DFT results

Compound, Case, Functional, Remark, Largest spin moment on one atom [μB]
fluorite cerium(IV) oxide, "substitutional C impurity at the O site, 6.25% C doping", PBEsol, doubtful, 1.031